| compound | space group | system | method | result |
|---|---|---|---|---|
| YAuO2 | P63/mmc | on the lattice of ScAuO2 | GW (G₀W₀@PBE) | calculated E_g^dir 2.659 eV |
| GaAl2PN2 | P3m1 | - | DFT-PBEsol | formation enthalpy -0.6 eV/atom |